Simulation summary

Formula & Case & Theory & Remark & Result \\
\hline
surface reaction MoOCl$_4$_ads → MoCl$_4$_ads + O_ads on Mo(110) with 7.1 × 10¹⁴ cm⁻² of preadsorbed CH$_3$ & surface cell area 1.12 nm² & rev-vdW-DF2 & the barrier may be too high, as the path starts above the reactants' lowest state; the layer rearranges into a higher form than its reference, and a lower one may exist & stretched Mo-O bond length in the TS geometry (bond breaking) 2.74 Å; transition-state imaginary-mode wavenumber with immobile slab atoms, sign dropped 62 cm-1; Q$_{ads}$^TS (Bader, net) -2.20 e; ZPE correction to the forward barrier -0.01 eV \\
splitting of adsorbed MoO$_2$Cl$_2$ into adsorbed MoOCl$_2$ and one oxygen adatom on the silicon-terminated (10$\bar{1}$1) plane of hexagonal MoSi$_2$ & - & rev-vdW-DF2 & the barrier may be too low, as DFT didn't follow the whole path & stretched Mo-O bond length in the TS geometry (bond breaking) 2.97 Å; transition-state imaginary-mode wavenumber with immobile slab atoms, sign dropped 54 cm-1; Q$_{ads}$^TS (Bader, net) -2.34 e; ZPE correction to the forward barrier -0.01 eV \\
MoO$_2$(NH)* → MoO(NH)* + O* on the Mo/N-terminated β-Mo$_2$N(001) surface & - & rev-vdW-DF2 & the saddle has no imaginary mode on a rigid slab & stretched Mo-O bond length in the TS geometry (bond breaking) 3.27 Å; Q$_{ads}$^TS (Bader, net) -1.67 e; ZPE correction to the forward barrier -0.02 eV \\